Simulation summary

Within GGA-PBEsol, Y2PdNiAl4 in Amm2 is found to have an average volume per atom of 18 Å³ per atom.
Y3LuCo4 in Cm (at 5 GPa) was studied in r²SCAN-L, where its calculated bandgap energy equals 0.0 eV.
YCo in P2_1/m, No. 11 was studied in r2SCAN meta-GGA, where its calculated bandgap energy equals 0.0 eV.
As4Se3 in R-3m, No. 166 (at 1.5 GPa) was studied in DFT-LDA, where its average volume per atom equals 21 Å³ per atom.
Within r²SCAN+rVV10, SnSb2S2Te2 in R3m (+0.8% uniaxial strain along [1-100]) is found to have an average volume per atom of 28 Å³ per atom.
Within GGA-PBEsol, NiAg2Sn2 in P-6m2 (on the lattice of NiCu2Sn2) (remark: without LO-TO splitting) is found to have a highest phonon wavenumber at q = 0 (without LO–TO splitting) of 310 cm-1.
Within rVV10, W2Se3Te in P3m1 is found to have a lowest ω_opt(Γ) (< 0 if imaginary) of 20.88 cm-1.
Within HSE06 hybrid DFT, Ta2AuSi in P4/mmm, No. 123 is found to have an electronic density of states near the Fermi level (within about 0.2 eV) of 0.378 states/eV per atom and a mean Fermi speed of 5.455 10⁵ m/s.
Within HSE06 hybrid DFT, Mg2Cd4Se3STe2 in P1 (remark: doubtful: it includes the strain energy of another functional's geometry) is found to have a MgCd2S2Te–MgCd2Se2Te mixing energy (Imm2 endmembers as reference) of 1.400 meV atom⁻¹.
ordered Si2.5Ge1.5C in R3m, No. 160 was studied in r²SCAN+SOC, where its formation enthalpy equals 0.3 eV/atom.
kesterite Ag2ZnSnTe4 (under biaxial strain of +1.5% in the (001) plane) was studied in r²SCAN+SOC, where its average volume per atom equals 33 Å³ per atom.
TaVCu6Zn4 in I4/mmm, No. 139 (at 20 GPa) was studied in r2SCAN meta-GGA, where its (V − V_0)/V_0 equals -9.937 %.
NaAgF2 in P6_3/mmc, No. 194 was studied in DD-RSH-CAM, where its calculated bandgap energy equals 6.7 eV.
Within GGA-PBEsol, Au2B2STe2Se in C2 (remark: without LO-TO splitting) is found to have a highest phonon wavenumber at q = 0 (without LO–TO splitting) of 605 cm-1.
Within optB88-vdW, B19 VPt in Pmma, No. 51 is found to have a formation enthalpy of -0.6 eV/atom.
GaAgTe4 in P2/m (at 1 GPa) was studied in HSE06 hybrid DFT, where its calculated bandgap energy equals 0.0 eV.